Calculations on the tetragonal Nb5Ga3 (101) surface (I4/mcm, No. 140) (film 4.5 angstroms in thickness) with BEEF-vdW (remark: doubtful: it includes the strain energy of another functional's geometry) yield a surface formation energy of 2.0 J/m2. With PBEsol, we obtain for the orthorhombic MnCo (100) surface (Pmma, No. 51) (film 7.8 angstroms in thickness) a surface formation energy of 3.3 J/m2. With HSE06, we obtain for the tetragonal YMnAu4 (110) surface (P4/mmm, No. 123) (film 7.5 angstroms in thickness) (remark: doubtful: it includes the strain energy of another functional's geometry) a surface formation energy of 0.9 J/m2. With r²SCAN, we obtain for the (001) surface of ReSeTe (F-43m) (10.2 Å film) a surface formation energy of 0.6 J/m2.